Computed values

| formula | space group | functional | nearest-neighbour Al–N distance [Å] | nearest-neighbour Li–N distance [Å] | nearest-neighbour Ca–N distance [Å] |
|---|---|---|---|---|---|
| Al$_{3}$CaLiN$_{4}$ | I4$_{1}$/a | r2SCAN | 1.84 | 1.97 | 2.53 |